Calculated properties

r2SCAN+rVV10 predicts that KCmS2 (space group R-3m) has a computed band gap with spin-orbit coupling of 2.29 eV.

r²SCAN predicts that Mn2C (space group Pbcn) has a log moment slope with log volume of 1.09 and a hydrostatic bulk modulus of 156 GPa.

r²SCAN predicts that Ag2SiF6 (space group C2/m) has a bulk over shear modulus of 4.44, a longitudinal sound speed of 2.57 km/s, a transverse sound speed of 1.07 km/s, a mean sound speed of 1.21 km/s, a Debye temperature of 153 K and a minimum lattice thermal conductivity of 0.47 W/(m K).

r²SCAN gives GaNi15Cr4 (space group P4/mmm) a mean Bader charge (Cr) of 0.85 e, a mean Bader charge (Ni) of -0.26 e and a mean Bader charge (Ga) of 0.44 e.

r²SCAN predicts that ScZr2ZnN (space group P4/mmm) has a wavelength (dip in reflectance) of 670 nm and a reflectance (dip in reflectance) of 48 %.

r²SCAN predicts that CeLiNaS3 (space group P21/m) has an energy above hull of 37 meV/atom, a cohesive energy of 4.34 eV/atom and a density of 3.35 g/cm³.

r²SCAN gives Ga2In5Mg (space group I4/mmm) a resistivity times mean free path along worst axis of 8.93 ×10⁻¹⁶ Ω m².

r²SCAN gives Ir4RuTi5 (space group P4/mmm) a states at the Fermi level per eV per atom of its element (Ti 3d) of 1.05, a states at the Fermi level per eV per atom of its element (Ru 4d) of 0.33 and a states at the Fermi level per eV per atom of its element (Ir 5d) of 0.67.

r²SCAN predicts that Mg2Cu3In (space group P63/mmc) has a field gradient Vzz (Mg) of -0.26 ×10²¹ V/m², a field gradient's asymmetry (Mg) of 0.00, a quadrupole coupling size (Mg) of 1.25 MHz, a highest NQR line (Mg) of 0.375 MHz, a field gradient Vzz (Cu) of -3.79 ×10²¹ V/m² and a field gradient's asymmetry (Cu) of 0.36.

In the lab, WSe2 (P63/mmc) shows a bulk modulus of 72 GPa. r2SCAN+rVV10 gives WSe2 (space group P-6m2) a gap slope with pressure of -112 meV/GPa, a computed gap slope with log volume of 3.23 eV, a computed least direct gap slope with log volume of -1.03 eV and a hydrostatic bulk modulus of 28.9 GPa.

r²SCAN predicts that W2EuTlO8 (space group C2/c) has a volume of 14 Å³/atom.

r2SCAN+U gives Fr3PuO4(OH)2·3H2O (space group C2/c) a magnetisation of 0.039 T.